Relaxed structures from a DFT study of SiC (P63mc); wurtzite structure, in tension along [10-10]

They can include metastable forms, forms that only their symmetry keeps from distorting, and reference structures, such as a clean host or a free molecule. Many lattices were held, and may come from another functional.

The crystal (SiC), relaxed in PBEsol with its tensile strain held at 18.6% and its other strains free:
{"group": "Cmc2_1", "cell": {"a": 3.033, "b": 6.322, "c": 4.986}, "sites": [["C", "4a", 0, 0.1641, 0.1218], ["Si", "4a", 0, 0.1741, 0.5012]]}
